Computed values

rev-vdW-DF2 on r2SCAN+rVV10 geometries gives one CO2 molecule in borophosphosilicate glass (BPSG) with 3 B and 2 P atoms per 14 Si atoms (Si28B6P4O75 cell) (at one cell's bottleneck, in a ring of 5 Si, 1 B, 1 P and 7 O atoms, centred 2.19 Å from the nearest atom of the undisturbed glass, closest contact O to B 2.41 Å) (remark: not checked against measurements; the glass is a bond-switching model) a barrier to permeation (highest point of the easiest path through the glass, relative to the free gas) of 0.64 eV and a barrier to diffusion (highest point of the easiest path through the glass, relative to the lowest site) of 1.01 eV.

HSE06-D3(BJ)//r2SCAN+rVV10 gives the reaction Ta(NMe2)5 → Ta(NMe2)4* + NMe2* (dissociative adsorption) on bare amorphous InGaZnO4 (1.16 nm² surface cell) (remark: not checked against measurements; one patch of a glass that a learned potential made) an adsorption energy before reaction (negative if bound) of -2.94 eV.

DFT-HSE06 predicts that a Si atom (bonded to 4 O at 1.61 to 1.64 Å; 1.4 Å into the amorphous SiO2 from the interface) in a stack of SiO2 on fully relaxed (001) Si0.75Ge0.25 (remark: one small model of the interface; the alloy is an ordered stand-in) has an intrinsic-atomic-orbital (IAO) charge of Si (ground state) of 1.80 e.

PBE0-D3(BJ)//ωB97X-D3(BJ) predicts that the gas-phase dissociative ionization e⁻ + SiH3(CH2Ph) → SiH2(CH2Ph) + H⁺ + 2 e⁻ (remark: not checked against measurements) has a thermochemical threshold energy at 0 K of 17.34 eV.